DFT results

We ran PBEsol on a superlattice of alternating (110) layers of perovskite SrTiO3 and SrZrO3 (3/1 stacking of cation planes, stress-free, space group P21, pseudocubic axes a ≤ b, single domain, 0 K, fixed strain) (remark: the same calculation in r2SCAN+rVV10 missed its lab check; the cell is polar, so this may be a frozen ferroelectric's response; omits the quantum motion that keeps real SrTiO3 non-polar) and found that its isotropic average of the static dielectric tensor is 97.0, its out-of-plane static relative permittivity is 98.0, its static dielectric tensor component εaa is 141, its εb(0) is 111 and its εc(0) is 39.1.
When cation-codoped polar orthorhombic HfO2 containing Sc (12.5% of cation sites) and Mo (6.25% of cation sites) (cell and ions relaxed to zero stress, single Hf26Sc4Mo2O64 SQS cell) is calculated with r²SCAN, the εr^S (static, mean) is 23.5, the εa at fixed strain (static, long axis) is 19.5, the ε22^S (static) is 25.9 and the clamped static relative permittivity along the polar axis c is 25.2.
We ran HSE06 on La,H-codoped monoclinic HfO2 (P21/c) with La on 6.25% of cation sites and H on 3.12% of anion sites (cell and ions relaxed to zero stress, single Hf30La2O62H2 SQS cell) and found that its εr^S (static, mean) is 17.7, its lowest eigenvalue of the clamped static dielectric tensor is 15.0, its median principal value of the static relative permittivity tensor, constant strain is 18.4 and its highest principal static relative permittivity at constant strain is 19.7.
We ran PBEsol on polar orthorhombic (Pca21) ZrO2 with Si on 3.12% of the cation sites and Ti on 3.12% of the cation sites (stress-free, one quasi-random Zr30SiTiO64 cell) (remark: the polar phase is strongly distorted; linear only in small fields) and found that its εr^S (static, mean) is 36.8, its εa at fixed strain (static, long axis) is 21.6, its ε22^S (static) is 35.4 and its clamped static relative permittivity along the polar axis c is 53.3.
When a perovskite SrZrO3 supercell of 8 formula units with 1 Zr replaced by Y and 1 H added interstitially (most stable configuration found, fully relaxed, P1 symmetry, pseudocubic a ≤ b ≤ c, clamped single-domain values at 0 K) is calculated with r2SCAN+rVV10 with PBEsol's Born charges and ε∞ (remark: this method missed its lab check; the cell is polar, so this may be a frozen ferroelectric's response), the isotropic average of the static dielectric tensor is 33.6, the static dielectric tensor component εaa is 32.9, the εb(0) is 32.4 and the εc(0) is 35.4.
We ran PBEsol on (In, Sb) co-doped anatase TiO2 (1 In_Ti + 1 Sb_Ti in 16 f.u.) (lowest-energy config. found, stress = 0, SG P1, ideal anatase axes, a ≤ b, single domain, const. strain, T = 0 K) (remark: the same calculation in r2SCAN+rVV10 missed its lab check; functionals disagree on whether it's polar; the cell is polar, so this may be a frozen ferroelectric's response) and found that its isotropic average of the static dielectric tensor is 51.1, its static dielectric tensor component εaa is 65.0, its εb(0) is 61.9 and its εc(0) is 26.2.
We ran r2SCAN+rVV10 with PBEsol's Born charges and ε∞ on a superlattice of alternating (111) layers of perovskite CaTiO3 and CaZrO3 (P21/c symmetry, 1/1 cation layers per period, zero-stress geometry, a ≤ b ≤ c in pseudocubic notation, single-domain state at constant strain and 0 K) (remark: this method missed its lab check; r2SCAN+rVV10 overestimates undoped CaTiO3's permittivity) and found that its isotropic average of the static dielectric tensor is 56.2, its out-of-plane static relative permittivity is 54.7, its static dielectric tensor component εaa is 62.1, its εb(0) is 53.2 and its εc(0) is 53.2.
We ran r2SCAN+rVV10 on tetragonal (P42/nmc) ZrO2 with Sr on 3.12% of the cation sites, compensating vacancies on 1.56% of the O sites and uncompensated vacancies on 1.56% of the O sites (stress-free, one quasi-random Zr31SrO62 cell) (remark: this method missed its lab check) and found that its εr^S (static, mean) is 50.5, its lowest eigenvalue of the clamped static dielectric tensor is 21.4, its median principal value of the static relative permittivity tensor, constant strain is 62.6 and its highest principal static relative permittivity at constant strain is 67.6.